DFT results

formula & system & method & remark & result \\
\hline
vacant O site near the boundary between non-crystalline HfO$_{2}$ and non-crystalline In$_{2}$O$_{3}$ & 0.3 Å into the amorphous In2O3 from interface 2, total charge +1, reaction: H in the O vacancy → the vacancy + H on a nearby anion & r2SCAN & one path at one site in one model; not checked against measurements & forward barrier height 1.31 eV \\
aqueous-phase reaction of HF, aided by H$_{3}$O⁺, with the silicon nitride model compound SiH(OH)$_{2}$-NHSiH$_{3}$ to break the Si–N bond & reactants plus 3 explicit H2O, preformed etchant complex conc. 1 M, associative mechanism & r²SCAN-D4/SMD//B3LYP-D4 & this method missed its lab check; ωB97M-V's Si-N barriers are far below those from measured etch rates & Δ‡G at 25 °C (greatest increase from the reactants or any preceding local minimum) 26.8 kJ mol⁻¹; log10(k$_{Eyring}$/s⁻¹) per bond at 25 °C with 1 mol/L pre-associated etchant 8.1 \\
F$_{2}$(ads) on clean Co(0001) & coverage 1.19 per nm², reacted: split into 2 × F (on Co), 1 F-F bond opened & RPBE & the same calculation in r2SCAN+rVV10 missed its lab check & adsorption energy of the reacted state relative to the gas-phase molecule (negative if exothermic) -5.87 eV \\
gas-phase dissociation GeCl4(py) → GeCl4 + pyridine & py: pyridine & B2GP-PLYP-D3(BJ)//ωB97X-D3(BJ) & not checked against measurements & 0 K bond dissociation energy 0.21 eV \\